Calculated properties

Crystal, Case, Method, Remark, Elastic constant C44 [GPa], Elastic constant C55 [GPa], Elastic constant C66 [GPa]
polar orthorhombic HfO₂ with Ti substituting for 6.25% of the cations, "ε_biax = -2%, (111) film, one Hf₃₀Ti₂O₆₄ SQS, monodomain, axes: 1 long, 3 along P (P = 0 in fluorite)", r²SCAN+rVV10, not checked against measurements, 100, 108, 150
Sr-substituted polar orthorhombic ZrO₂ with Sr on 3.12% of cation sites and 1.56% of the O sites vacant to compensate it, "ε_biax = -2%, (001) film, one Zr₃₁SrO₆₃ SQS, monodomain, axes: 1 long, 3 along P (P = 0 in fluorite)", r2SCAN meta-GGA, not checked against measurements, 87, 88, 126
polar orthorhombic (space group No. 29) ZrO₂ with Sn on 6.25% of cation sites and uncompensated V_O on 3.12% of the O sublattice, "zero stress, single Zr₃₀Sn₂O₆₂ SQS, single domain, axis 1 ∥ long axis, axis 3 ∥ P (fluorite reference)", r2SCAN meta-GGA, not checked against measurements, 77, 73, 100
"polar orthorhombic (Pca21) ZrO2 with Ga on 6.25% of the cation sites, Sc on 6.25% of the cation sites and compensating vacancies on 3.12% of the O sites", "stress-free, one quasi-random Zr28Ga2Sc2O62 cell, single domain, axis 1 the long one and 3 along the polarization as counted from fluorite", DFT-LDA, not checked against measurements; the polar phase is strongly distorted, 36, 55, 86
cation-codoped polar orthorhombic HfO₂ containing Y (6.25% of cation sites) and Nb (6.25% of cation sites), "ε_biax = -2%, (001) film, one Hf₂₈Y₂Nb₂O₆₄ SQS, monodomain, axes: 1 long, 3 along P (P = 0 in fluorite)", r2SCAN meta-GGA, not checked against measurements, 96, 102, 150
polar orthorhombic (Pca21) HfO2 with Al on 12.5% of the cation sites and compensating vacancies on 3.12% of the O sites, "(001) film at -2% biaxial strain, one quasi-random Hf28Al4O62 cell, single domain, axis 1 the long one and 3 along the polarization as counted from fluorite", r2SCAN meta-GGA, not checked against measurements; a more distorted form of the stress-free polar phase is lower, 88, 57, 115
Bi-substituted polar orthorhombic Hf₀.₅Zr₀.₅O₂ with Bi on 18.8% of cation sites and 4.69% of the O sites vacant to compensate it, "zero stress, single Hf₁₃Zr₁₃Bi₆O₆₁ SQS, single domain, axis 1 ∥ long axis, axis 3 ∥ P (fluorite reference)", r2SCAN meta-GGA, not checked against measurements, 61, 56, 61
Ca-substituted polar orthorhombic HfO₂ with Ca on 6.25% of cation sites and 3.12% of the O sites vacant to compensate it, "zero stress, single Hf₃₀Ca₂O₆₂ SQS, single domain, axis 1 ∥ long axis, axis 3 ∥ P (fluorite reference)", r2SCAN meta-GGA, not checked against measurements, 88, 77, 111
"Pca2_1 ZrO₂:Ta with 12.5% Ta and 3.12% charge-compensating vacancies, both on the cation sublattice", "zero stress, single Zr₂₇Ta₄O₆₄ SQS, single domain, axis 1 ∥ long axis, axis 3 ∥ P (fluorite reference)", HSE06 hybrid DFT, not checked against measurements, 79, 74, 112
polar orthorhombic (Pca21) Hf0.5Zr0.5O2 with Y on 6.25% of the cation sites and compensating vacancies on 1.56% of the O sites, "(001) film at +2% biaxial strain, one quasi-random Hf15Zr15Y2O63 cell, single domain, axis 1 the long one and 3 along the polarization as counted from fluorite", DFT (PBEsol), not checked against measurements, 76, 60, 92
"Hf₀.₅Zr₀.₅O₂ (polar orthorhombic, Pca2_1) co-doped with Gd on 3.12% and Sc on 3.12% of cation sites, with charge-compensating vacancies on 1.56% of the O sublattice", "zero stress, single Hf₁₅Zr₁₅GdScO₆₃ SQS, single domain, axis 1 ∥ long axis, axis 3 ∥ P (fluorite reference)", DFT (PBEsol), not checked against measurements, 81, 78, 112
polar orthorhombic HfO₂ with Si substituting for 6.25% of the cations, "ε_biax = -1%, (001) film, one Hf₃₀Si₂O₆₄ SQS, monodomain, axes: 1 long, 3 along P (P = 0 in fluorite)", DFT (PBEsol), not checked against measurements, 85, 63, 113
polar orthorhombic (Pca21) HfO2 with La on 6.25% of the cation sites and compensating vacancies on 1.56% of the O sites, "(001) film at -1% biaxial strain, one quasi-random Hf30La2O63 cell, single domain, axis 1 the long one and 3 along the polarization as counted from fluorite", r2SCAN meta-GGA, not checked against measurements, 93, 86, 124
Pca2₁ Hf₀.₅Zr₀.₅O₂ with an uncompensated oxygen-vacancy concentration of 1.56% of the O sublattice, "ε_biax = -2%, (111) film, one Hf₁₆Zr₁₆O₆₃ SQS, monodomain, axes: 1 long, 3 along P (P = 0 in fluorite)", DFT-LDA, not checked against measurements, 93, 106, 145
Co-substituted polar orthorhombic HfO₂ with Co on 3.12% of cation sites and 1.56% of the O sites vacant to compensate it, "zero stress, single Hf₃₁CoO₆₃ SQS, single domain, axis 1 ∥ long axis, axis 3 ∥ P (fluorite reference)", HSE06 hybrid DFT, not checked against measurements, 92, 82, 124
Ba-substituted polar orthorhombic HfO₂ with Ba on 3.12% of cation sites and 1.56% of the O sites vacant to compensate it, "ε_biax = 0%, (001) film, one Hf₃₁BaO₆₃ SQS, monodomain, axes: 1 long, 3 along P (P = 0 in fluorite)", r2SCAN meta-GGA, not checked against measurements, 93, 85, 122
polar orthorhombic (Pca21) HfO2 with C on 6.25% of the cation sites, "stress-free, one quasi-random Hf30C2O64 cell, single domain, axis 1 the long one and 3 along the polarization as counted from fluorite", HSE06 hybrid DFT, not checked against measurements, 82, 73, 110
"Hf₀.₅Zr₀.₅O₂ (polar orthorhombic, Pca2_1) co-doped with Y on 12.5% and Ce on 6.25% of cation sites, with charge-compensating vacancies on 3.12% of the O sublattice", "zero stress, single Hf₁₃Zr₁₃Y₄Ce₂O₆₂ SQS, single domain, axis 1 ∥ long axis, axis 3 ∥ P (fluorite reference)", r²SCAN+rVV10, not checked against measurements; the polar phase is strongly distorted; a more distorted form of the stress-free polar phase is lower, 72, 65, 83
"HfO₂ (polar orthorhombic, Pca2_1) with La on 6.25% of cation sites and O-site vacancies of which 1.56% of O sites are compensating and 3.12% uncompensated", "zero stress, single Hf₃₀La₂O₆₁ SQS, single domain, axis 1 ∥ long axis, axis 3 ∥ P (fluorite reference)", DFT (PBEsol), "not checked against measurements; the gap is narrow, which makes responses unsure", 84, 79, 109
cation-codoped polar orthorhombic ZrO₂ containing Y (12.5% of cation sites) and W (6.25% of cation sites), "zero stress, single Zr₂₆Y₄W₂O₆₄ SQS, single domain, axis 1 ∥ long axis, axis 3 ∥ P (fluorite reference)", DFT-LDA, not checked against measurements, 81, 81, 113
Sc-substituted polar orthorhombic HfO₂ with Sc on 12.5% of cation sites and 3.12% of the O sites vacant to compensate it, "zero stress, single Hf₂₈Sc₄O₆₂ SQS, single domain, axis 1 ∥ long axis, axis 3 ∥ P (fluorite reference)", DFT (PBEsol), not checked against measurements, 76, 74, 108
Zn-substituted polar orthorhombic ZrO₂ with Zn on 3.12% of cation sites and 1.56% of the O sites vacant to compensate it, "ε_biax = 0%, (111) film, one Zr₃₁ZnO₆₃ SQS, monodomain, axes: 1 long, 3 along P (P = 0 in fluorite)", DFT-LDA, not checked against measurements, 79, 82, 116
"HfO₂ (polar orthorhombic, Pca2_1) with Sc on 6.25% of cation sites and O-site vacancies of which 1.56% of O sites are compensating and 3.12% uncompensated", "zero stress, single Hf₃₀Sc₂O₆₁ SQS, single domain, axis 1 ∥ long axis, axis 3 ∥ P (fluorite reference)", HSE06 hybrid DFT, not checked against measurements, 90, 81, 119
La-substituted polar orthorhombic ZrO₂ with La on 6.25% of cation sites and 1.56% of the O sites vacant to compensate it, "ε_biax = -3%, (111) film, one Zr₃₀La₂O₆₃ SQS, monodomain, axes: 1 long, 3 along P (P = 0 in fluorite)", r2SCAN meta-GGA, not checked against measurements, 65, 52, 87
"ZrO₂ (polar orthorhombic, Pca2_1) co-doped with Y on 3.12% and Ga on 3.12% of cation sites, with charge-compensating vacancies on 1.56% of the O sublattice", "zero stress, single Zr₃₀YGaO₆₃ SQS, single domain, axis 1 ∥ long axis, axis 3 ∥ P (fluorite reference)", HSE06 hybrid DFT, not checked against measurements, 78, 67, 106
"HfO₂ (polar orthorhombic, Pca2_1) co-doped with La on 3.12% and Al on 3.12% of cation sites, with charge-compensating vacancies on 1.56% of the O sublattice", "zero stress, single Hf₃₀LaAlO₆₃ SQS, single domain, axis 1 ∥ long axis, axis 3 ∥ P (fluorite reference)", HSE06 hybrid DFT, not checked against measurements, 95, 85, 121
Be-substituted polar orthorhombic Hf₀.₅Zr₀.₅O₂ with Be on 3.12% of cation sites and 1.56% of the O sites vacant to compensate it, "ε_biax = -2%, (001) film, one Zr₁₆Hf₁₅BeO₆₃ SQS, monodomain, axes: 1 long, 3 along P (P = 0 in fluorite)", DFT-LDA, not checked against measurements, 87, 82, 129
polar orthorhombic Hf₀.₅Zr₀.₅O₂ with Ti substituting for 6.25% of the cations, "ε_biax = +2%, (111) film, one Hf₁₅Zr₁₅Ti₂O₆₄ SQS, monodomain, axes: 1 long, 3 along P (P = 0 in fluorite)", r²SCAN+rVV10, not checked against measurements, 82, 57, 106
La-substituted polar orthorhombic ZrO₂ with La on 12.5% of cation sites and 3.12% of the O sites vacant to compensate it, "ε_biax = 0%, (111) film, one Zr₂₈La₄O₆₂ SQS, monodomain, axes: 1 long, 3 along P (P = 0 in fluorite)", DFT (PBEsol), not checked against measurements; the polar phase is strongly distorted, 62, 55, 73
Sr-substituted polar orthorhombic ZrO₂ with Sr on 6.25% of cation sites and 3.12% of the O sites vacant to compensate it, "ε_biax = +2%, (001) film, one Zr₃₀Sr₂O₆₂ SQS, monodomain, axes: 1 long, 3 along P (P = 0 in fluorite)", DFT (PBEsol), not checked against measurements, 70, 51, 74
Sr-substituted polar orthorhombic Hf₀.₂₅Zr₀.₇₅O₂ with Sr on 3.12% of cation sites and 1.56% of the O sites vacant to compensate it, "zero stress, single Zr₂₄Hf₇SrO₆₃ SQS, single domain, axis 1 ∥ long axis, axis 3 ∥ P (fluorite reference)", r2SCAN meta-GGA, not checked against measurements, 84, 77, 111
polar orthorhombic (Pca21) ZrO2 with Ba on 3.12% of the cation sites and compensating vacancies on 1.56% of the O sites, "(001) film at +1% biaxial strain, one quasi-random Zr31BaO63 cell, single domain, axis 1 the long one and 3 along the polarization as counted from fluorite", r²SCAN+rVV10, not checked against measurements, 82, 75, 103